DFT results

r²SCAN predicts that Cd on Ga's site next to Si on Ga's site in wurtzite GaN in P63mc (charge 0, C1 symmetry, local vibrational mode: the 5th highest of 10 found about its light atoms, mostly of atoms other than the defect's Si, in a phonon gap) (remark: the defect has a further local mode, which wasn't calculated) has a largest single-atom fractional contribution to the kinetic energy of the mode among 3 nearby nitrogen atoms of 0.21, a fractional contribution to the kinetic energy of the mode from one nitrogen atom located 1.79 Å from the defect silicon of 0.16, a squared amplitude of the normalised mass-weighted eigenvector on a nearby N atom (2nd largest value among 3 such atoms) of 0.12, a fractional contribution to the mode's kinetic energy from the larger contributor of 2 nitrogen atoms 1.78 Å from the defect's silicon of 0.10, a fractional contribution to the kinetic energy of the mode from one nitrogen atom located 1.73 Å from the defect silicon of 0.05 and a fraction of the mode's kinetic energy on a nearby N atom (3rd largest contribution among 3 such atoms) of 0.03.

r²SCAN predicts that a Si–vacancy defect pair (SiIn–VIn) in bixbyite diindium trioxide (charge -2, C1 symmetry, local vibrational mode: the highest of 4, mainly a stretch of O-Si) has a fractional contribution to the kinetic energy of the mode from one oxygen atom located 1.63 Å from the defect silicon of 0.61, a KE(defect Si)/KE(mode) of 0.34, a fractional contribution to the kinetic energy of the mode from one oxygen atom located 1.68 Å from the defect silicon of 0.02 and a tilt of the defect Si atom's oscillation direction away from ⟨111⟩ of 22 deg.

r²SCAN gives an As–P defect pair (AsTe–PTe) in CdTe (cadmium(II) telluride) (charge +2, C1 symmetry, local vibrational mode: the 3rd highest of 5 found about its light atoms) (remark: the defect has a further local mode, which wasn't calculated) a KE(defect P)/KE(mode) of 0.86, a higher of the kinetic energy distribution (KED) fractions for the 2 cadmium atoms 2.59 Å from the defect's phosphorus of 0.04, a kinetic energy fraction of the mode localized on the smaller contributor of the 2 Cd neighbors at 2.59 Å from the defect P of 0.04, a fractional contribution to the kinetic energy of the mode from one arsenic atom located 2.33 Å from the defect phosphorus of 0.04 and a tilt of the defect P atom's oscillation direction away from ⟨110⟩ of 15 deg.

r²SCAN gives a P–O defect pair (P_Si–O_i) in 4H-carborundum (4H polytype, charge -1, Cs symmetry, local vibrational mode: the 4th highest of 5, mostly of atoms other than the defect's O and P, in a phonon gap) a kinetic energy distribution (KED) fraction for one carbon atom 1.91 Å from the defect's phosphorus of 0.03.

r²SCAN gives a Ge–H defect pair (Ge_Al–H_i) in AlN (aluminium nitride) (charge 0, Cs symmetry, local vibrational mode: the 3rd highest of 3) a KE(defect H)/KE(mode) of 0.95 and an inclination to the c axis of the motion of the hydrogen atom in the defect of 9 deg.